DFT results

r2SCAN run on tetragonal Ga₅Sc₄Zr (space group P4/mmm, #123) finished: mean Bader atomic volume of scandium = 12.3 Å³, mean Bader atomic volume of zirconium = 16.6 Å³, mean Bader atomic volume of gallium = 24.0 Å³
r2SCAN run on orthorhombic La₆SiZn₅ (space group Cmmm, #65) finished: K0 = 52 GPa
r²SCAN+rVV10 shifted to the HSE06 gap run on monoclinic Cl₆K₃Na₂Rb (space group C2/m, #12) finished: E_onset (direct absorption, α = 1/μm) = 6.40 eV, theoretical blueshift of the absorption onset from the bandgap = 0.02 eV, E_onset (direct absorption, α = 10/μm) = 7.10 eV, α_dir(589 nm) = 0.00 per μm, theoretical maximum power conversion efficiency of a 0.5 μm thick solar cell from direct absorption = 0.0 %
r2SCAN run on orthorhombic Cs₃CuSn₄ (space group Pmmn, #59) finished: atomic volume = 43.0 Å^3/atom
r²SCAN+rVV10 shifted to the HSE06 gap run on RbPbAs (space group P63mc) finished: theoretical blueshift of the absorption onset from the bandgap = 0.20 eV, E_onset (direct absorption, α = 10/μm) = 1.65 eV, α_dir(589 nm) = 25 per μm, theoretical maximum power conversion efficiency of a 0.5 μm thick solar cell from direct absorption = 18.2 %
r2SCAN run on tetragonal K₃O₄Re (space group I4̄2m, #121) finished: density of states effective mass for electrons = 12 mₑ, effective conduction band density of states (300 K) = 1.1e+21 cm^-3, splitting between the lowest and second-lowest conduction bands = 0.07 eV, hole effective mass = 11 mₑ, valence band DOS mass = 23 mₑ, hole effective density of states (Nv) at 300 K = 2.7e+21 cm^-3
r2SCAN run on YScAu (space group P-62m) finished: elastic shear modulus = 23.6 GPa, elastic modulus = 64.5 GPa, Poisson's ratio = 0.37, mass density = 7.67 g/cm^3, bulk modulus B = 81.5 GPa, A^U = 4.5
r2SCAN run on cubic CoAsS (cobalt arsenide sulfide) (space group P2₁3, #198) finished: stiffness coefficient c11 = 343 GPa, stiffness coefficient c12 = 41.7 GPa, stiffness coefficient c44 = 103 GPa